Simulation summary

## gaseous BF3(OH2), name: aquatrifluoroboron
ωB97X-D3(BJ) results
min. B-F distance (centre to ligand): 1.342 Å
longest B–F distance from the central atom to a ligand: 1.356 Å
boron–oxygen distance: 1.809 Å
smallest F–B–F bond angle: 116 deg
∠(F–B–F)_max: 117 deg
min ∠F-B-O: 100 deg

## gaseous BF2(OH), name: difluoro(hydroxy)borane
ωB97X-D3(BJ) results
min. B-F distance (centre to ligand): 1.324 Å
longest B–F distance from the central atom to a ligand: 1.334 Å
boron–oxygen distance: 1.351 Å
bond angle ∠(F–B–F): 118 deg
min ∠F-B-O: 120 deg
maximum F–B–O valence angle: 122 deg

## gaseous BF3(SMe2)⁻, doublet, in loosely held pieces, anion of: (dimethyl sulfide)trifluoroboron
ωB97X-D3(BJ) results
shortest B–F distance: 1.402 Å
boron–sulfur distance: 1.957 Å